DFT results

formula  space group  system  theory  remark  result
Ir5Pt  Cmmm  -  GGA-PBEsol  -  V/N 14.2 Å³ per atom
FeMn4  I4/m, #87  -  HSE  not the ground state; doubtful  V/N 10.2 Å³ per atom
white tin (Sn)  -  -1% biaxial strain in the (110) plane  PET-OMAD-S (machine-learned potential)  -  elastic strain energy 1.429 meV atom⁻¹; mean in-plane stress σ_∥ (positive = tensile) -0.875 GPa
Sn4AsSbBr2  P2/m  -  r²SCAN  -  V/N 30.4 Å³ per atom
CsRbBi2F8  C2  -  GGA-PBEsol  -  compression modulus 46 GPa
W2O2I5Br3  P1  -  HISS+SOC  doubtful: it includes the strain energy of another functional's geometry  enthalpy of mixing ΔH_mix from the I4 end members WOBr4 and WOI4 6.227 meV atom⁻¹
Cd2GeO4  C2/m, #12  on the lattice of Cd2SnO4  GGA-PBEsol  without LO-TO splitting  top zone-centre optical mode 613 1/cm
Hf2C  P-31m, #162  -  HSE  -  E_f -0.62 eV/atom